First-principles data

r2SCAN+rVV10 gives monoclinic (P21/c) ZrO2 with Ca on 3.12% of the cation sites and compensating vacancies on 1.56% of the O sites (clamped to the polar phase's (001) plane at +2% biaxial strain, in its own lowest orientation, one quasi-random Zr31CaO63 cell) an average dynamical charge of Ca, Born (transverse) of 2.55 e, an average dynamical charge of Zr, Born (transverse) of 5.27 e and an average dynamical charge of O, Born (transverse) of -2.63 e.
DFT (PBEsol) predicts that NiAl (space group Pm-3m) (in biaxial tension in (110), equal strains in the plane, free along its normal) has an average biaxial true stress at 12% equibiaxial strain of 19.3 GPa, an average biaxial true stress at 13% equibiaxial strain of 19.0 GPa and an average biaxial true stress at 14% equibiaxial strain of 18.2 GPa.
HSE06 on r2SCAN geometries gives a Zn atom (bonded to 4 O; 1.99 Å from the defect) at an O vacancy (charge +2; the missing O was bonded to 2 In, 1 Ga and 1 Zn; nearest metals Ga at 2.0 Å, Zn at 2.0 Å, In at 2.2 Å, In at 2.7 Å and In at 2.8 Å) in low-density non-crystalline InGaZnO₄ (mass density 5.53 g/cm³) (remark: such values missed their lab check; a learned potential made the glass) a ⁶⁷Zn quadrupole coupling C_Q (eQV_zz/h) of 22.6 MHz.
DD-r2SCAN predicts that Re at the Si position in β-silicon nitride (net magnetization 0 μB (q = -3), 1 μB (q = -4)) (remark: one charge is never the lowest (negative U); an unsure charge correction) has a generalized coordinate change ΔQ, charge states -3/-4 of 3.11 amu^½ Å and a largest single-atom relaxation between charge states -3 and -4 of 0.46 Å.
DFT (r2SCAN) gives an O vacancy near the SiO₂/Si₀.₅Ge₀.₅(001) interface, Si₀.₅Ge₀.₅ coherently strained to Si (a-SiO₂, distance to interface 2: 2.1 Å, site coordination: 2 Si, EF = E_VBM(Si₀.₅Ge₀.₅), reference: O₂ molecule) (remark: one site in one model; the defect moves or rebonds away from this site; not checked against measurements) an E_form(q = +2) of 8.85 eV and an E_form(q = +1) of 7.85 eV.
r2SCAN+rVV10 predicts that a free-standing (-101) film of 8 cation layers cut from monoclinic (P21/c) HfO2 (with 3 NH3 taken up on each face per 35 Å² cell) (remark: not checked against measurements; some molecules are loosely bound and turn easily; sensitive to the arrangement of H) has an average bond length of 2-fold cation-coordinated NH₂ at the termination with the lower vacuum level of 2.29 Å, an average Bader charge q(NH₂) at sites with 2 nearest-neighbour cations on the face of lower vacuum level of -0.63 e, an average bond distance d_avg on the lower-vacuum-level face for NH₃ coordinated by 1 cation of 2.41 Å, an average Bader charge of NH₃ bonded to 1 cation on the surface with the lower vacuum level of 0.04 e, an average bond length d_avg of O coordinated to 3 metal atoms at the surface with lower E_vac of 2.10 Å and an average net charge from Bader partitioning for oxygen bonded to 3 cations at the surface with the lower vacuum energy level of -1.31 e.
DFT (r2SCAN) gives t-Hf₀.₅Zr₀.₅O₂:Dy (P42/nmc) with 12.5% Dy on the cation sublattice and 3.12% charge-compensating V_O on the O sublattice (σ = 0, single SQS configuration, Hf₁₄Zr₁₄Dy₄O₆₂) (remark: not checked against measurements; the tetragonal cell is distorted, and is tetragonal only on average; nearer to cubic than to tetragonal) a mean high-frequency relative permittivity of 4.80.
DFT (r2SCAN) predicts that α-WB (space group I41/amd) (r2SCAN structure) has a Fermi velocity averaged over the Fermi surface of 7.45 ×10⁵ m/s.
optB88-vdW//rev-vdW-DF2 predicts that *Al(CH₃)I₂ → *AlI₂ + *CH₃ on the Al-terminated (110) facet of Al₃Ti (remark: the same calculation in rev-vdW-DF2 missed its lab check) has an activation energy (Ea) relative to the adsorbed reactant state of 0.32 eV and a TS energy vs. gas-phase reactant of -1.67 eV.
r2SCAN-D4//ωB97X-D3(BJ) predicts that the reactant complex of the gas-phase ligand exchange WO2Cl2 + SiH3N(CH3)2 → WO2(N(CH3)2)Cl + SiH3Cl (calculated as a singlet) (remark: not checked against measurements) has a H − H(separated reactants) at 298 K of -67.3 kJ mol⁻¹.
r2SCAN-D4/SMD//B3LYP-D4 with no outer waters gives the aqueous equilibrium [Zr(OH)2(H2O)6]²⁺ + C6H8O7 ⇌ [Zr(C6H6O7)(H2O)5]²⁺ + 3 H2O (ligand, in any protonation state: citrate) (remark: not checked against measurements, and ωB97M-V/SMD's mean absolute error on binding constants is 8.1 log units) a common logarithm of the reaction equilibrium constant at 25 °C of 10.6.
HSE06-D3(BJ)//r2SCAN+rVV10 predicts that the reaction HfCl4 → HfCl3* + Cl* at a full inhibitor layer of butanethiol (bound by BuSH + OH* → C4H9S* + H2O; 5.6 per nm²), less one molecule per cell, on Cu₂O(100) slab with 5.6 bridge-bonded OH per nm² (native Cu oxide model) (1.43 nm² periodic slab model) (remark: not checked against measurements; from a constrained structure, not a true saddle; the top may be a constrained point on the way into the layer) has a ΔETS (vs. separated reactants) of 0.31 eV and an inhibitor-induced shift in transition-state energy (inhibited minus uninhibited surface, each at its best site) of 1.59 eV.
rev-vdW-DF2 predicts that CH₂CHCHC/Mo(110) has a shortest interfacial C–Mo bond, adsorbate C to surface Mo of 2.02 Å, a shortest interfacial H–Mo bond, adsorbate H to surface Mo of 2.05 Å, a longest C–C bond in the adsorbed species of 1.51 Å and a longest C-H bond length in the adsorbate of 1.15 Å.
PBE0-D3(BJ) predicts that gaseous Hf(MeCp)Cl3 has a shortest Hf-C distance, centre to ligand of 2.462 Å, a longest Hf-C bond length, centre to ligand of 2.483 Å, a coordination bond length Hf-Cl, central atom to ligand of 2.338 Å, a central Hf atomic charge from intrinsic atomic orbitals of 1.23 e and an atoms-in-molecules (AIM) charge of the central Hf atom of 2.35 e.
r2SCAN-D4//ωB97X-D3(BJ) predicts that dissociative ionization of gaseous MoO₂Br₂ into MoOBr₂ + O⁺ + 2 e⁻ by electron impact (remark: not checked against measurements) has a thermochemical reaction threshold ΔE(0 K) of 20.07 eV.
DFT (r2SCAN) gives tantalum (Ta) (space group Im-3m) (compressive loading in the [111] direction, uniaxial stress state) (remark: past the first instability in r2SCAN) a (V − V0)/V0 at 10% strain in compression of -2.4 %, a (V − V0)/V0 at 12% strain in compression of -3.0 %, a (V − V0)/V0 at 14% strain in compression of -4.0 %, a (V − V0)/V0 at 16% strain in compression of -5.1 %, a (V − V0)/V0 at 18% strain in compression of -6.0 % and a (V − V0)/V0 at 20% strain in compression of -7.3 %.